Simulation summary

With HSE06-D3(BJ)//r2SCAN+rVV10, we obtain for the etch step (*O)3Si(OH) + HF(g) + HF(g) → (*O)3SiF + HF(g) + H2O(g) (HF replacing OH, with a second HF as the proton's relay) on α-cristobalite SiO2(101) with a single-silanol density of 4.9 × 10^14 cm⁻² (1.63 nm^2 surface supercell) (remark: not checked against measurements) a pre-reaction coadsorption energy of both molecules, negative when bound of -1.28 eV.